First-principles data

HSE06 on r2SCAN geometries run on low-density amorphous InGaZnO4 (4.75 g/cm³), O atom (bonded to 2 Ga and 2 Zn; 2.84 Å from the defect) at an O vacancy (charge 0; the missing O was bonded to 1 In, 1 Ga and 1 Zn; nearest metals In at 1.7 Å, Ga at 1.7 Å, Zn at 2.4 Å, Ga at 3.0 Å and Zn at 3.7 Å) (remark: such values missed their lab check; a learned potential made the glass) finished: ¹⁷O quadrupolar coupling constant C_Q = 3.04 MHz